crystal	space group	case	theory	remark	result
PdZnTeO6	P-31c, #163	-	r2SCAN	-	cell volume per atom 11.2 A^3/atom
Ba2SrIn2O6	I4/mmm	at 300 K	r2SCAN	-	third- to second-order force ratio F_3/F_2 in percent at classical thermal displacements 18; percentage of the inverse lifetime of heat-carrying phonons due to four-phonon collisions 16; percentage of lattice thermal conductivity from wave-like tunnelling 18
Pb3Li14Rb2O14	Immm, #71	-	r2SCAN	-	electron polaron coupling constant α 2.51; e⁻ polaron binding energy 142 meV; electron effective mass including polaronic renormalisation 0.96 m_0; average LO phonon energy 55 meV
HgZn3Se4	Pmn21	-	r2SCAN	-	rate of change of band-gap energy with temperature at 300 K -0.22 meV/K; zero-point renormalization of the band gap -61 meV; band-gap renormalisation ΔE_g at T = 300 K -102 meV; change in band gap from 0 to 300 K -41 meV; average ion-clamped dielectric constant 7.20
Al2Te5	C2/m, #12	at 300 K	r²SCAN+rVV10	-	median group speed of heat-carrying modes in the direction of poorest heat conduction 0.86 km/s; τ_median of heat carriers along the axis of smallest κ 38 ps
CeLi2N2	P-3m1, #164	mobile holes (h⁺)	HSE06+SOC	-	maximum PF/τ at 300 K with a Seebeck coefficient of at least 100 μV/K in magnitude 9.7 ×10¹⁰ W/(m K² s)
ordered Hf0.5Ti0.5O2	I4_1md, #109	mobile holes (h⁺)	HSE06+SOC	-	thermopower at 600 K for a doping level of 1e+18 cm⁻³ 670 μV K⁻¹; thermopower at 600 K for a doping level of 1e+19 cm⁻³ 472 μV K⁻¹; thermopower at 600 K for a doping level of 1e+20 cm⁻³ 276 μV K⁻¹; thermopower at 600 K for a doping level of 1e+21 cm⁻³ 109 μV K⁻¹
HgGeSe	Pmn2_1, #31	-	HSE06+SOC	-	300 K conductivity-to-relaxation-time ratio (undoped) 0.00073 ×10¹⁸ per Ω m s; 600 K conductivity-to-relaxation-time ratio (undoped) 0.14 ×10¹⁸ per Ω m s; 900 K conductivity-to-relaxation-time ratio (undoped) 1.0 ×10¹⁸ per Ω m s
GaO	Immm	at 300 K	r2SCAN	-	50% quantile of the κ_L-weighted phonon frequency distribution for a 100 nm grain size 95 1/cm; 90% quantile of the κ_L-weighted phonon frequency distribution for a 100 nm grain size 390 1/cm
CaAl2Ge2	P-3m1	holes	HSE06+SOC	-	thermopower at 900 K for a doping level of 1e+18 cm⁻³ -75 μV K⁻¹; thermopower at 900 K for a doping level of 1e+19 cm⁻³ -70 μV K⁻¹; thermopower at 900 K for a doping level of 1e+20 cm⁻³ -14 μV K⁻¹; thermopower at 900 K for a doping level of 1e+21 cm⁻³ 70 μV K⁻¹
SiP2S6	R3, #146	-	r2SCAN	-	ordinary refractive index 2.742; refractive index for light polarized along the c axis 2.107
ordered Cd0.5Zn0.5Te	Cm, #8	-	r²SCAN and r²SCAN+rVV10	signs depend on the cell's orientation	electronic part of the linear electro-optic coefficient r51 2.74 pm/V; electronic part of the linear electro-optic coefficient r13 2.74 pm/V; electronic part of the linear electro-optic coefficient r11 1.92 pm/V; electronic part of the linear electro-optic coefficient r21 -1.64 pm/V; electronic part of the linear electro-optic coefficient r33 -1.68 pm/V; electronic part of the linear electro-optic coefficient r62 -1.61 pm/V
I-WCu2S4	-	at 300 K	r²SCAN+rVV10	-	median mean free path Λ of thermal energy carriers 50 nm; median group velocity of heat-carrying phonons 2.2 km/s; median relaxation time τ of the heat carriers 21 ps
Au2CaF8	I422, #97	mobile holes (h⁺)	HSE06+SOC	-	thermopower at 600 K for a doping level of 1e+18 cm⁻³ 845 μV K⁻¹; thermopower at 600 K for a doping level of 1e+19 cm⁻³ 646 μV K⁻¹; thermopower at 600 K for a doping level of 1e+20 cm⁻³ 448 μV K⁻¹; thermopower at 600 K for a doping level of 1e+21 cm⁻³ 253 μV K⁻¹
UNa2O2Se2	C2/m, #12	-	r2SCAN	-	phonon cut-off frequency ν_max 834 1/cm; highest longitudinal-optic mode frequency at the Brillouin zone centre 820 1/cm; arithmetic mean of the phonon frequencies 203 1/cm; Θ_D from the first moment of the phonon DOS 389 K; largest frequency gap in the phonon band structure 400 1/cm; E_ZPE 37.7 meV/atom
MnB4O7	Cmcm, #63	at 300 K	r²SCAN+U	-	50% quantile of the κ_L-weighted phonon frequency distribution for a 100 nm grain size 138 1/cm; 90% quantile of the κ_L-weighted phonon frequency distribution for a 100 nm grain size 431 1/cm
Be2K2Si6O15	Cmc2_1, #36	-	r2SCAN	-	largest electro-optic tensor element r_ij 0.20 pm/V; (n³r)_max 0.71 pm/V; maximum n³r/ε with ε along the applied field 0.15 pm/V
Mg4B6O13	I-43m, #217	-	r2SCAN	without LO-TO splitting	highest-frequency Γ mode without LO–TO splitting 1098 1/cm
CaTe2	I4/mcm, #140	-	HSE06+SOC	-	undoped thermopower S at 300 K with relaxation time inversely proportional to the DOS 908 μV K⁻¹; undoped thermopower S at 600 K with relaxation time inversely proportional to the DOS 477 μV K⁻¹; undoped thermopower S at 900 K with relaxation time inversely proportional to the DOS 323 μV K⁻¹
BaZrO3	I4/mcm	-	r2SCAN	-	shortest Zr–O bond length 2.10 angstrom; shortest Ba–O bond length 2.93 angstrom
D019 Co3Mo	P6_3/mmc, #194	-	r2SCAN	-	vib. free energy (50 K) 39 meV/atom; vib. free energy (100 K) 37 meV/atom; vib. free energy (200 K) 24 meV/atom; vib. free energy (298 K) 2 meV/atom; vib. free energy (600 K) -111 meV/atom; vib. free energy (1000 K) -318 meV/atom
Sn2BeMgAs4	I-4, #82	-	r²SCAN+rVV10	-	average phonon frequency of the Mg atoms 263 1/cm; average phonon frequency of the Be atoms 435 1/cm; average phonon frequency of the Sn atoms 136 1/cm; average phonon frequency of the As atoms 166 1/cm
Ca3C3Cl2	Cmcm, #63	-	r2SCAN	-	theoretical band gap E_g 1.54 eV
Al4Zr2C5	R-3m, #166	mobile holes (h⁺)	HSE06+SOC	-	thermopower at 600 K for a doping level of 1e+18 cm⁻³ -18 μV K⁻¹; thermopower at 600 K for a doping level of 1e+19 cm⁻³ -18 μV K⁻¹; thermopower at 600 K for a doping level of 1e+20 cm⁻³ -18 μV K⁻¹; thermopower at 600 K for a doping level of 1e+21 cm⁻³ -12 μV K⁻¹